When the transition state for the gas-phase protolysis reaction MoO$_{2}$(CH$_{3}$O)Br + CH$_{3}$OH → MoO$_{2}$(CH$_{3}$O)$_{2}$ + HBr (via the spin-singlet route) is calculated with ωB97X-D3(BJ), the breaking molybdenum–bromine bond distance is 3.14 Å, the Mo–Br Mayer BO (bond being broken) is 0.31, the breaking hydrogen–oxygen bond distance is 1.31 Å, the H–O Mayer BO (bond being broken) is 0.29, the r_Mo–O (forming bond) is 1.97 Å and the Mayer bond order of the developing molybdenum–oxygen bond is 0.61.
When the protonolysis reaction MoBr$_{4}$(g) + HCOOH(g) → Mo(HCOO)Br$_{3}$(g) + HBr(g) is calculated with ωB97X-D3(BJ), the reacting Mo-Br bond length in reactant 1 is 2.36 Å, the MBO(Mo–Br) for the reacting bond in the first reactant is 1.17, the Hirshfeld charge q_Mo in reactant 1 is 0.49 e, the length of the reacting H–O bond in the second reactant is 0.97 Å and the Mayer bond index for the H-O bond that reacts in the second reactant is 0.95.
We ran ωB97X-D3(BJ) on the transition state of the gas-phase abstraction reaction between MoBr$_{4}$ and SiCl$_{3}$ to give MoBr$_{3}$ and SiBrCl$_{3}$ (quartet path) and found that its breaking molybdenum–bromine bond distance is 2.49 Å, its Mo–Br Mayer BO (bond being broken) is 0.74, its r_Si–Br (forming bond) is 2.44 Å and its Mayer bond order of the developing silicon–bromine bond is 0.68.